## monoclinic HfO2 (P21/c), vacancy of O next to interstitial H, charge -1, on the O site with 4 Hf at 2.14 to 2.25 Å, atom: Hf with 1 H at 1.97 Å and 6 O at 2.07 to 2.28 Å, 2.0 Å from the defect
DFT-r2SCAN results
Bader charge of Hf (ground state): 2.33 e
change in the Bader charge of Hf (from the perfect crystal): -0.32 e